DFT results

Crystal  Space group  Functional  Calculated band gap [eV]
TiSn3O8  Immm  DD-PBE0  4.0